First-principles data

Formula	Symmetry	Method	Opposite-spin valence band edge below the VBM [eV]	E_CBM(opposite spin) − E_CBM [eV]
orthorhombic F6Tc	-	r²SCAN+rVV10	2.73	0.44
Co2Mn3Cr(PO4)6	P1	r²SCAN+U	0.26	0.24